compound, space group, case, functional, remark, result
ordered MoS1.5Se0.5, -, freestanding sheet, r2SCAN+rVV10, -, E_vac − E_VBM 5.97 eV
ordered Mg0.2Zn0.8O, R3m, under biaxial strain of -0.5% in the (0001) plane, SevenNet-0 (machine-learned potential), -, elastic strain energy 0.448 meV atom⁻¹; mean in-plane normal stress in the tension-positive convention -1.161 GPa
BiVN2F2, Cmmm, shear strain of +6.75% between the [001] and [100] directions, HSE06, -, theoretical E_g 0.00 eV
Cd5ZnS2Se4, P3m1, -, PBE, -, electron effective mass m* 0.09 m_e
MgCdZn2O4, P3m1, under biaxial strain of +2.25% in the (11-20) plane, PBE, -, a-axis lattice constant 3.390 Å; cell length c 11.24 Å; density 5.035 g/cm3; average nearest-neighbour interatomic distance 2.031 Å; shortest O nearest-neighbour distance 1.996 Å; distance from O to its farthest first-shell neighbor 2.267 Å
Mg4Ta2Se9, P-3c1, -, MACE-MPA-0 (machine-learned potential), -, volume 23.7 Å³/atom
tungsten(VI) oxide (WO3), P4/nmm, "under biaxial strain of -3% in the (110) plane, other dimensions fixed", SevenNet-l3i5 (machine-learned potential), -, elastic strain energy 48.43 meV atom⁻¹; mean in-plane normal stress in the tension-positive convention -19.98 GPa
HfSi3N4, P4/mmm, -, SevenNet-l3i5 (machine-learned potential), doubtful: it relaxed to a cell whose proportions differ from the given one's by over 8%, lowest zone-centre optic mode frequency (negative when imaginary) -428.6 cm⁻¹